DFT results

Task: estimate the r2SCAN meta-GGA result for bulk diffusion of Mg in fcc Ir (remark: this method missed its lab check).
Answer: overall diffusion activation energy (migration plus any defect formation) 4.26 eV

Task: estimate the RPBE result for Bi grain-boundary diffusion in fcc Rh along the Σ5 (310)[001] symmetric tilt boundary (remark: the same calculation in r2SCAN missed its lab check).
Answer: total activation energy for diffusion along [001] 2.00 eV and total activation energy for diffusion along [1-30] 2.10 eV

Task: estimate the r2SCAN meta-GGA result for W transport along the (10-11)/[1-210] symmetric tilt grain boundary in hexagonal close-packed Ru (remark: this method missed its lab check).
Answer: total activation energy for diffusion along [1-210] 4.00 eV, total activation energy for diffusion along [10-1-2] 4.59 eV, activation energy difference relative to bulk diffusion, along the easiest direction -1.27 eV and activation energy in the easiest direction minus the bulk value, plus the segregation energy -1.48 eV